Computed values

single Cu adatom on Cu(100) with the in-plane lattice compressed by 1.5% in both directions; transition-state theory on PBEsol with r2SCAN+rVV10's prefactor (remark: not checked against measurements); adatom hop rate per path along the easy diffusion direction at 25 °C 450 s⁻¹; adatom hop rate per path along the easy diffusion direction at 100 °C 44000 s⁻¹; adatom hop rate per path along the easy diffusion direction at 250 °C 8.1e+06 s⁻¹; adatom hop rate per path along the easy diffusion direction at 400 °C 1.5e+08 s⁻¹
a single Cu adatom on Ru(0001) with Ge in a quarter of its top layer; transition-state theory on PBEsol (remark: not checked against measurements; the added element's arrangement is assumed); adatom hop rate per path along the easy diffusion direction at 25 °C 1e+08 s⁻¹; adatom hop rate per path along the easy diffusion direction at 100 °C 7.2e+08 s⁻¹; adatom hop rate per path along the easy diffusion direction at 250 °C 6.7e+09 s⁻¹; adatom hop rate per path along the easy diffusion direction at 400 °C 2.3e+10 s⁻¹